Simulation summary

| Compound | Functional | Remark | Result |
|---|---|---|---|
| Fm-3m Cu(100) on R-3c InF3(10-14), fit 2 | r2SCAN+rVV10 | this method failed a lab check: work of separation | work of separation (WoS) 1.23 J m⁻² |
| cubic Au(100)/monoclinic Al2O3(100) junction | r2SCAN+rVV10 | this method failed a lab check: work of separation | work of separation (WoS) 0.599 J m⁻² |
| cubic Cu3TaSe4(110)/cubic ZnGa2O4(110) junction | r2SCAN+rVV10 | - | work of separation (WoS) 1.16 J m⁻²; shortest distance across the interface 2.06 Å; interfacial dipole shift -0.207 eV |
| cubic ScS(100)/cubic Si(100) junction | r2SCAN+rVV10 | this method failed a lab check: work of separation | work of separation (WoS) 1.27 J m⁻² |
| P42/mnm IrO2(110) on Fm-3m NdSb(100) | r2SCAN+rVV10 | - | work of separation (WoS) 2.40 J m⁻²; shortest distance across the interface 2.27 Å; Φ(film) − Φ(substrate) 2.09 eV |
| cubic Ag(110)/monoclinic Cu6Sn5(100) junction | r2SCAN+rVV10 | - | work of separation (WoS) 1.89 J m⁻²; shortest distance across the interface 2.59 Å; Φ(film) − Φ(substrate) -0.370 eV |
| hexagonal Ti2AlC(0001)/rhombohedral Al2O3(0001) junction | r2SCAN+rVV10 | this method failed a lab check: work of separation | work of separation (WoS) 1.74 J m⁻² |
| Ta2Te3 bilayer | r2SCAN+rVV10 | this method failed a lab check: work of separation | reversible work of separation per unit interface area 0.349 J m⁻² |
| P63/mmc Ti2InN(10-10) on F-43m BP(110) | r2SCAN+rVV10 | this method failed a lab check: work of separation | work of separation (WoS) 1.65 J m⁻² |
| Cmce P(010) on Pnma SnSe(100) | r2SCAN+rVV10 | - | work of separation (WoS) 0.397 J m⁻²; shortest distance across the interface 3.52 Å; interfacial dipole shift 0.0764 eV |
| cubic ScAl3(100)/orthorhombic PbZrO3(001) junction | r2SCAN+rVV10 | this method failed a lab check: work of separation | work of separation (WoS) 1.80 J m⁻² |
| cubic Ag(100)/orthorhombic PbO(100) junction | r2SCAN+rVV10 | this method failed a lab check: work of separation | work of separation (WoS) 0.668 J m⁻² |
| cubic TbAs(100)/cubic LiI(100) junction | r2SCAN+rVV10 | this method failed a lab check: work of separation | work of separation (WoS) 0.847 J m⁻² |
| F-43m GaSb(100) on F-43m YNiSb(100), fit 3 | r2SCAN+rVV10 | - | work of separation (WoS) 1.91 J m⁻²; shortest distance across the interface 2.58 Å; interfacial dipole shift 0.850 eV |
| cubic LiF(100)/rhombohedral KTbS2(10-14) junction | r2SCAN+rVV10 | - | work of separation (WoS) 0.452 J m⁻²; shortest distance across the interface 2.40 Å; interfacial dipole shift -0.799 eV |
| Fm-3m KCl(100) on P213 FeSi(100) | r2SCAN+rVV10 | - | work of separation (WoS) 0.818 J m⁻²; shortest distance across the interface 2.42 Å; interfacial dipole shift -2.06 eV |
| tetragonal MgSb2O6(100)/orthorhombic SrSi6N8(100) junction | r2SCAN+rVV10 | - | work of separation (WoS) 3.54 J m⁻²; shortest distance across the interface 1.66 Å; interfacial dipole shift 0.532 eV |
| hexagonal ScB2(10-11)/cubic ZnS(110) junction | r2SCAN+rVV10 | this method failed a lab check: work of separation | work of separation (WoS) 1.46 J m⁻² |
| cubic NaF(100)/tetragonal MgH2(100) junction, lattice match 3 | r2SCAN+rVV10 | - | work of separation (WoS) 0.272 J m⁻²; shortest distance across the interface 1.99 Å; interfacial dipole shift -2.10 eV |
| tetragonal CdGeAs2(100)/cubic CaS(100) junction | r2SCAN+rVV10 | - | work of separation (WoS) 0.613 J m⁻²; shortest distance across the interface 2.46 Å; interfacial dipole shift 1.02 eV |
| tetragonal SrWO4(001)/orthorhombic Bi2TeO6(010) junction | r2SCAN+rVV10 | - | work of separation (WoS) 1.10 J m⁻²; shortest distance across the interface 2.37 Å; interfacial dipole shift -1.06 eV |
| hexagonal Zr3Al3C5(0001)/orthorhombic SrSnO3(010) junction | r2SCAN+rVV10 | this method failed a lab check: work of separation | work of separation (WoS) 3.06 J m⁻² |
| cubic BaSnO3(100)/trigonal La2O2S(0001) junction | r2SCAN+rVV10 | - | work of separation (WoS) 1.39 J m⁻²; shortest distance across the interface 2.02 Å; interfacial dipole shift 0.189 eV |
| cubic BaZrO3(110)/cubic UO3(110) junction, lattice match 2 | r2SCAN+rVV10 | - | work of separation (WoS) 2.52 J m⁻²; shortest distance across the interface 2.05 Å; interfacial dipole shift -0.646 eV |